DFT results

Task: estimate the EAM (force field) result for Pt2NiAgCo8 (space group P2/m) (-1% uniaxial strain along [010]).
Answer: atomic volume 12.1 Å³ per atom

Q: What does r2SCAN give for trigonal UCs$_{2}$I$_{6}$ (space group P$\bar{3}$m1)?
A: The atomic volume is 48.0 Å³ per atom.